Computed values

Crystal; Space group; Case; Theory; Remark; Result
amorphous HfO2 layer contacted on both sides by Ru(0001); -; "Hf atom (bonded to 7 O at 2.01 to 2.30 Å; 5.2 Å into the amorphous HfO2 from the electrode's outer plane) in a stack"; LAK ΔSCF on r2SCAN geometries; "atoms' shifts narrowly missed their lab check; one small model of the interface; the stack has a lower, rebuilt form; the oxide's binding energies are probably too high"; EB^F(Hf 4f, solid) − EB^V(Hf 4f, HfF4 gas) -9.09 eV
a single Ir adatom on Ti(0001) under 1.5% of biaxial compression; -; -; r2SCAN+rVV10; this method missed its lab check on metal adatoms; E_ads (vs. isolated atom, negative = bound) -8.111 eV
indium vacancy with incorporated hydrogen near the interface between amorphous HfO2 and the amorphous In3GaZn2O8 beneath it; -; distance from interface 1 into the amorphous In3GaZn2O8: 3.2 Å; TASK; "one site in one model; the glass itself may hold the carrier; the same calculation in HSE06 missed its lab check"; E(0/-2) − EV, with EV of amorphous In3GaZn2O8 0.35 eV
interstitial H in amorphous InGaZnO4 (cooled at 270 K/ps); -; charge +1, as a hydroxyl whose O is bonded to Zn at 1.98 Å, Zn at 1.99 Å, In at 2.13 Å, with the next O 1.47 Å from H; DFT (r2SCAN); "a learned potential made the glass; this method's wavenumbers just missed their lab check"; "harmonic O-H stretching frequency 2466 1/cm; R_O-H 1.029 Å; net charge on H by Bader partitioning 0.63 e"
β-trisilicon tetranitride; P63/m, hexagonal; Ag(Si) center, spin state with total moment 2 μB for defect charge -1 and 1 μB for defect charge -2; hybrid DFT (HSE06); "from an extrapolated curve; such barriers missed their lab check, and real ones can be far lower"; height of the crossing point above the initial-state minimum in the configuration coordinate diagram, hole capture at q = -2 0.96 eV
Mg-doped wurtzite ZnO with Mg on 50% of cation sites; -; (0001) film, +3% biaxial strain, Zn24Mg24O48 SQS cell, homogeneous polarization switching via the h-BN-like structure; r2SCAN+rVV10; "this method missed its lab check; real films switch at far lower fields"; "forward-switching intrinsic Ec, from the steepest gradient of the energy–polarization path 4.4 MV/cm; intrinsic coercive field from max. dE/dP along the path, backward switching 4.4 MV/cm"
gaseous SiFClBr; -; name: bromochlorofluorosilyl radical; PBE0-D3(BJ)//ωB97X-D3(BJ); not checked against measurements; "ionisation energy (vertical) 9.38 eV; VEA 1.82 eV; EA_ad 2.77 eV; anion vertical detachment energy 3.57 eV"
dissociative electron ionisation of an isolated SiCl3I molecule into SiCl3⁺, atomic iodine and 2 outgoing electrons; -; -; ωB97M-V//ωB97X-D3(BJ); not checked against measurements; 0 K thermochemical threshold energy 10.83 eV
Zr2Si (dizirconium silicide); I4/mcm, tetragonal; stoichiometric composition; RPBE + transition-state theory with r2SCAN vibrations; "the same calculation in r2SCAN missed its lab check on diffusion in compounds; a lower path may exist"; "local Arrhenius slope −kB ∂ln D/∂(1/T) at 300 °C for net-transport, non-tracer D of Si along c 3.82 eV; log₁₀(Dc / cm² s⁻¹) for net Si transport at 100 °C (non-tracer) -51.8; log₁₀(Dc / cm² s⁻¹) for net Si transport at 300 °C (non-tracer) -33.8; log₁₀(Dc / cm² s⁻¹) for net Si transport at 400 °C (non-tracer) -28.8"
hcp Ru(0001) / 14.7 O atoms per nm² / CsCl-type NiAl(110) junction; -; lowest layer listed first, 13 and 7 surface cells matched, strain within 1.1%, close-packed rows parallel; DFT (r2SCAN); "this method missed its lab check; an idealized interface; the parted faces rebuild; a lower structure may exist"; minimum work of separation 2.22 J m-2
the reaction (CH3)3CNH* → CH3C(CH3)NH* + CH3* on N/Ti-terminated TiN(100); -; -; rev-vdW-DF2; -; "carbon–carbon distance in the transition structure (bond being broken) 2.29 Å; absolute value of the transition-state imaginary frequency, frozen slab 524 1/cm; Bader charge on the adsorbate in the transition state (net) -0.57 e; ZPE correction to Ea,fwd -0.09 eV"
amorphous Ga-Zn mixed oxide with a molar Ga-to-Zn ratio of 1:2; -; "Zn atom (bonded to 4 O; 3.41 Å from the defect) at an O vacancy (charge +2; the missing O was bonded to 2 Ga and 2 Zn; nearest metals Ga at 2.1 Å, Zn at 2.4 Å, Zn at 2.8 Å, Ga at 3.0 Å and Zn at 3.4 Å)"; LAK on r2SCAN geometries; "such values missed their lab check; a learned potential made the glass; includes a lasting rearrangement of the glass"; ⁶⁷Zn NQCC (C_Q) 25.1 MHz
acetylacetone (enol) adsorbed on Si(111), with one H on each top Si atom; -; coverage 0.87 per nm², reacted: C5H9O2 (with H from the surface, on Si); r2SCAN+rVV10; "not checked against measurements; other products may be lower"; reactive adsorption energy from the gas (negative if exothermic) -1.09 eV
vacant O site near the interface of orthorhombic-phase Hf0.5Zr0.5O2(100) on amorphous SiO2; -; distance from interface 2 into o-Hf0.5Zr0.5O2: 1.8 Å, site bonded to 1 hafnium and 2 zirconium atoms; hybrid DFT (HSE06); "one site in one model; this method missed its lab check"; "E(0/-2) − EV, with EV of amorphous SiO2 5.39 eV; trap depth below the conduction band of amorphous SiO2, 0/-2 transition 2.08 eV"
Si3H8(a) → SiH3SiHSiH3(a) + H(a) on the Si-terminated (112) face of the tetragonal polymorph of MoSi2; -; -; harmonic transition-state theory on optB88-vdW//rev-vdW-DF2; the same calculation in rev-vdW-DF2 missed its lab check on barriers; "log10(k1/s⁻¹), forward step, T = 200 °C 7.7; log10(k1/s⁻¹), forward step, T = 300 °C 8.5; log10(k1/s⁻¹), forward step, T = 400 °C 9.0; log10(k_rev/s⁻¹) at 300 °C, per site at unit coverages -1.6; log10 of the reactive sticking coefficient at 300 °C -2.6"
gas-phase dissociative ionization e⁻ + In(OMe)3 → In(OMe)2 + OCH3⁺ (rearranged) + 2 e⁻; -; -; B2GP-PLYP-D3(BJ)//ωB97X-D3(BJ); not checked against measurements; 0 K thermochemical threshold energy 10.00 eV